According to DD-r2SCAN, a Te-on-O substitution (Te_O) in β-gallium(III) oxide (O site with Ga coordination number 4 and average bond distance 2.01 Å, supercell moment 0 μB for charge +6, 1 μB for charge +5, metastable atomic arrangement for charge +5) (remark: it has rearranged away from the named sites; the same atoms are lower as another defect; one charge is never the lowest (negative U); an unsure charge correction; one vibration describes it poorly; from an extrapolated curve; such values missed their lab check) has a Huang–Rhys factor in charge state +5, starting from the geometry of charge state +6 of 49.
At the detailed balance with unit sticking on rev-vdW-DF2 level, SiH4 adsorbed on Si-terminated NbSi2(10-12) (remark: this method missed its lab check on binding energies; some starts fell apart, so it may be short-lived) shows a base-10 logarithm of the desorption rate constant in s⁻¹ at 200 °C of 7.3, a base-10 logarithm of the desorption rate constant in s⁻¹ at 300 °C of 8.8 and a base-10 logarithm of the desorption rate constant in s⁻¹ at 400 °C of 9.9.